* (0001) surface of β-Si3N4 bearing 6.0 chlorine atoms and 6.0 NH groups per square nanometer, RuO4 adsorbed, 1.50 nm² supercell: HSE06-D3(BJ)//r2SCAN+rVV10 (remark: not checked against measurements) molecular adsorption energy (negative if bound) -0.33 eV
* bare (100) face of copper, MoCl5 adsorbed on a full inhibitor layer of (dimethylamino)trimethylsilane (bound by SiMe3(NMe2) → SiC5H14N* + ½ H2; 2.0 per nm²), less one molecule per cell,, 1.01 nm² supercell: rev-vdW-DF2//r2SCAN+rVV10 (remark: not checked against measurements) molecular adsorption energy (negative if bound) -3.43 eV
* non-crystalline HfO2 (OH coverage 6.7 nm⁻²) carrying the Ru(chd)(CO)2* fragment of Ru(chd)(CO)3 → Ru(chd)(CO)2* + CO, H2 adsorbed, 1.19 nm² supercell: ωB97M-V//r2SCAN+rVV10 (remark: not checked against measurements; one patch of a glass that a learned potential made) molecular adsorption energy (negative if bound) -0.11 eV
* a-SiO2 (4.1 OH/nm²), tetrakis(dimethylamido)hafnium adsorbed on a full inhibitor layer of (dimethylamino)dimethyl(octyl)silane (bound by SiMe2(nOct)(NMe2) + H* → SiC10H23* + C2H7N; 2.8 per nm²), less one molecule per cell,, 1.45 nm² supercell: r2SCAN+rVV10 (remark: not checked against measurements; a better pose may have been missed; one patch of a glass that a learned potential made; the reference layer relaxed to a lower form; the slab has a lower form) molecular adsorption energy (negative if bound) -0.87 eV
* bare (0001) face of ruthenium, H2O adsorbed on a full inhibitor layer of 1-octanethiol (bound by OctSH → C8H17S* + ½ H2; 5.7 per nm²), 1.57 nm² supercell: optB88-vdW//r2SCAN+rVV10 (remark: r2SCAN+rVV10 missed its lab check on layers' densities and losses) molecular adsorption energy (negative if bound) -0.25 eV
* pristine (100) surface of TiN, (1,3-cyclohexadiene)(p-cymene)ruthenium adsorbed on a full inhibitor layer of acetic acid (bound by AcOH → C2H3O2* + ½ H2; 5.6 per nm²), 1.78 nm² supercell: rev-vdW-DF2//r2SCAN+rVV10 (remark: not checked against measurements) molecular adsorption energy (negative if bound) -0.50 eV
* bare (110) face of tungsten, MoF6 adsorbed on a full inhibitor layer of aniline (bound by aniline → C6H6N* + ½ H2; 2.7 per nm²), less one molecule per cell,, 1.48 nm² supercell: optB88-vdW//r2SCAN+rVV10 (remark: not checked against measurements) molecular adsorption energy (negative if bound) -4.27 eV
* amorphous Al2O3 with 7.2 OH per nm², MoCl5 adsorbed on a full inhibitor layer of pinacolborane (bound by HBpin + H* → BC6H12O2* + H2; 2.7 per nm²), less one molecule per cell,, 1.11 nm² cell: HSE06-D3(BJ)//r2SCAN+rVV10 (remark: not checked against measurements; includes a rearrangement of the surface; one patch of a glass that a learned potential made; the slab has a lower form) molecular adsorption energy (negative if bound) -1.47 eV